Computed values

Si, Cu<sub>Si</sub> defect, charge -2, spin 1/2, about Cs symmetry, nucleus: Si with 4 Si at 2.34 to 2.36 Å, 5.81 Å from the atom with the most spin
functional: r2SCAN on HSE06 geometries
remark: the isotropic part lacks core polarization
isotropic hyperfine constant a(²⁹Si): -15.3 MHz
anisotropic HF interaction constant b for ²⁹Si (defined by A∥ = a + 2b): -2.51 MHz